ωB97M-V//ωB97X-D3(BJ) gives the gas-phase dissociation ZrCp(NH2)2⁺ → ZrCp(NH2) + NH2⁺ (remark: not checked against measurements) a dissociation energy at 0 K of 9.91 eV.
ωB97M-V//ωB97X-D3(BJ) predicts that InF<sub>2</sub>Br⁻(g) → InFBr⁻(g) + F(g) (remark: not checked against measurements) has a dissociation energy at 0 K of 3.61 eV.
ωB97M-V//ωB97X-D3(BJ) gives the gas-phase dissociation Ir(C5Me5)(C2H4)⁺ → Ir(C2H4)⁺ + C5Me5 (remark: not checked against measurements) a dissociation energy at 0 K of 5.33 eV.
ωB97M-V//ωB97X-D3(BJ) gives the gas-phase dissociation GaHCl⁻ → GaCl + H⁻ (remark: not checked against measurements) a dissociation energy at 0 K of 2.14 eV.
ωB97M-V//ωB97X-D3(BJ) gives the gas-phase dissociation Sn(OtBu)2⁻ → Sn(OtBu)⁻ + OtBu (remark: not checked against measurements) a dissociation energy at 0 K of 3.38 eV.
ωB97M-V//ωB97X-D3(BJ) gives SH⁻ loss from Ta(SH)<sub>5</sub>⁻ to form Ta(SH)<sub>4</sub> in the gas phase (remark: not checked against measurements) a dissociation energy at 0 K of 2.86 eV.
ωB97M-V//ωB97X-D3(BJ) gives IrFCl<sub>3</sub>⁻(g) → IrFCl<sub>2</sub>⁻(g) + Cl(g) (remark: not checked against measurements) a dissociation energy at 0 K of 3.55 eV.
ωB97M-V//ωB97X-D3(BJ) gives the Pb + F⁻ dissociation channel of gas-phase PbF⁻ (remark: not checked against measurements; an atom's spin-orbit lowering may be too small) a dissociation energy at 0 K of 1.71 eV.
ωB97M-V//ωB97X-D3(BJ) predicts that the gas-phase dissociation AlMe3(C2H4)⁺ → AlMe3 + C2H4⁺ (remark: not checked against measurements) has a dissociation energy at 0 K of 2.20 eV.
ωB97M-V//ωB97X-D3(BJ) predicts that the gas-phase dissociation LaOBr⁺ → LaBr + O⁺ (remark: not checked against measurements; a ground state's spin is unsure; spin-contaminated) has a dissociation energy at 0 K of 12.53 eV.
ωB97M-V//ωB97X-D3(BJ) gives the gas-phase dissociation GaMeI⁺ → GaI + CH3⁺ (remark: not checked against measurements) a dissociation energy at 0 K of 3.94 eV.
ωB97M-V//ωB97X-D3(BJ) gives the gas-phase reaction FeOF⁻ → FeF + O⁻ (remark: not checked against measurements; unsure, as CCSD(T) disagrees; a ground state's spin is unsure) a dissociation energy at 0 K of 5.31 eV.
ωB97M-V//ωB97X-D3(BJ) predicts that the gas-phase dissociation SnMe3(OSiH3)⁻ → SnMe2(OSiH3)⁻ + CH3 (remark: not checked against measurements; the ion is at best metastable; a dipole-bound anion wouldn't show in this basis) has a dissociation energy at 0 K of 0.68 eV.
ωB97M-V//ωB97X-D3(BJ) predicts that the gas-phase dissociation BCl2(OtBu)⁻ → BCl(OtBu)⁻ (as loosely held pieces) + Cl (remark: not checked against measurements; the ion is at best metastable; a dipole-bound anion wouldn't show in this basis) has a dissociation energy at 0 K of 3.36 eV.
ωB97M-V//ωB97X-D3(BJ) predicts that the gas-phase dissociation S(OH)(OiPr)⁻ (rearranged) → S(OiPr) + OH⁻ (remark: not checked against measurements) has a dissociation energy at 0 K of 2.58 eV.
ωB97M-V//ωB97X-D3(BJ) predicts that the gas-phase dissociation Ir(thd)(CO)⁺ → Ir(CO) + thd⁺ (rearranged) (thd: 2,2,6,6-tetramethyl-3,5-heptanedionato) (remark: not checked against measurements) has a dissociation energy at 0 K of 2.48 eV.
ωB97M-V//ωB97X-D3(BJ) gives the fragmentation pathway [SnF<sub>3</sub>I]⁺ → SnF<sub>3</sub> + [I]⁺ (gas phase) (remark: not checked against measurements) a dissociation energy at 0 K of 2.13 eV.
ωB97M-V//ωB97X-D3(BJ) predicts that CHBrI<sub>2</sub>⁻(g) → CBrI<sub>2</sub>⁻(g) + H(g) (remark: not checked against measurements) has a dissociation energy at 0 K of 2.99 eV.
ωB97M-V//ωB97X-D3(BJ) gives the gas-phase dissociation Si(SiMe3)Cl3⁺ → Si(SiMe3)Cl2 + Cl⁺ (remark: not checked against measurements) a dissociation energy at 0 K of 8.78 eV.
ωB97M-V//ωB97X-D3(BJ) predicts that SF<sub>3</sub>Br⁻(g) → SF<sub>3</sub>⁻(g) + Br(g) (remark: not checked against measurements) has a dissociation energy at 0 K of 1.27 eV.
ωB97M-V//ωB97X-D3(BJ) predicts that the gas-phase dissociation AsOI⁺ → AsI + O⁺ (remark: not checked against measurements) has a dissociation energy at 0 K of 9.27 eV.
ωB97M-V//ωB97X-D3(BJ) gives the reaction CF<sub>3</sub>CH<sub>2</sub>CH<sub>3</sub>⁺(g) → CH<sub>3</sub>CHCF<sub>3</sub>⁺(g) + H(g) (parent molecule: 1,1,1-trifluoropropane) (remark: not checked against measurements) a dissociation energy at 0 K of 1.52 eV.
ωB97M-V//ωB97X-D3(BJ) predicts that the gas-phase dissociation AlCpCl2⁺ → AlCpCl + Cl⁺ (remark: not checked against measurements) has a dissociation energy at 0 K of 8.99 eV.
ωB97M-V//ωB97X-D3(BJ) predicts that the gas-phase dissociation CuH⁺ → Cu⁺ + H (remark: not checked against measurements) has a dissociation energy at 0 K of 1.08 eV.
ωB97M-V//ωB97X-D3(BJ) gives the gas-phase dissociation ZnEt(OMe)⁻ → ZnEt + OCH3⁻ (remark: not checked against measurements; the ion is at best metastable) a dissociation energy at 0 K of 2.02 eV.
ωB97M-V//ωB97X-D3(BJ) predicts that the gas-phase reaction SrI<sub>2</sub>⁻ → SrI + I⁻ (remark: not checked against measurements) has a dissociation energy at 0 K of 1.93 eV.
ωB97M-V//ωB97X-D3(BJ) predicts that the gas-phase dissociation NEt3⁺ → NEt2⁺ (rearranged) + C2H5 (parent molecule: triethylamine) (remark: not checked against measurements) has a dissociation energy at 0 K of 0.88 eV.
ωB97M-V//ωB97X-D3(BJ) predicts that the gas-phase dissociation SiH2(iBu)⁻ → SiH2 + iBu⁻ (remark: not checked against measurements) has a dissociation energy at 0 K of 3.78 eV.
ωB97M-V//ωB97X-D3(BJ) gives the gas-phase dissociation ZnH(tBu)⁻ → Zn(tBu) + H⁻ (remark: not checked against measurements; the ion is at best metastable) a dissociation energy at 0 K of 2.12 eV.
ωB97M-V//ωB97X-D3(BJ) gives the gas-phase dissociation GaHMe2⁻ → GaHMe + CH3⁻ (remark: not checked against measurements; the ion is at best metastable) a dissociation energy at 0 K of 3.08 eV.
ωB97M-V//ωB97X-D3(BJ) gives the gas-phase dissociation Mo(EtCp)(CO)(NO)⁻ → Mo(EtCp)(NO)⁻ + CO (remark: not checked against measurements; far from the other functionals; the double hybrid and the other functionals disagree) a dissociation energy at 0 K of 2.08 eV.
ωB97M-V//ωB97X-D3(BJ) gives WS<sub>3</sub>⁻(g) → WS<sub>2</sub>⁻(g) + S(g) (remark: not checked against measurements) a dissociation energy at 0 K of 5.82 eV.